Calculated properties

formula; symmetry; system; functional; remark; result
Ba4 In2 Se5 Te2; No. 127; Ba-site vacancy, 4g (0.15, 0.66, 0); r2SCAN+rVV10 with HSE06 band edges; further charges may be stable; "(-/2-) CTL above the VBM 0.95 eV; (-/2-) CTL below the CBM 1.72 eV"
C6H4N4O3Zn; No. 14; Cl substitutional on O, 4e site (0.29, 0.55, 0.7); DFT-HSE06; -; "(+/0) CTL above the VBM 1.57 eV; (+/0) CTL below the CBM 2.66 eV; (0/-) CTL above the VBM 1.87 eV; (0/-) CTL below the CBM 2.36 eV"